Simulation summary

Within r²SCAN, the (310) surface plane of Zr5S2 (space group C2/c, No. 15) is found to have a surface energy of 1.46 J/m2. The (100) surface plane of Co16Ta6Si7 G phase was studied in r²SCAN, where its surface energy equals 2.98 J/m2. The (10-10) surface plane of Fe3MnTa2 (space group P6_3/mmc, No. 194) was studied in r²SCAN, where its surface energy equals 2.95 J/m2. Within r2SCAN+rVV10, the (110) surface plane of Cd4TeSe3 (space group P-43m, No. 215) is found to have a surface energy of 0.43 J/m2. Within r²SCAN, the (110) surface plane of SnPd2Pa (space group Fm-3m, No. 225) is found to have a surface energy of 1.28 J/m2. Within GGA-PBEsol, the (311) surface plane of D03 GaFe3 is found to have a surface energy of 2.37 J/m2. Within r²SCAN, the (111) surface plane of NiLa4LiO8 (space group Cmmm, No. 65) is found to have a surface energy of 1.12 J/m2. The (110) surface plane of thortveitite-type In2Si2O7 was studied in r2SCAN+rVV10, where its surface energy equals 1.18 J/m2.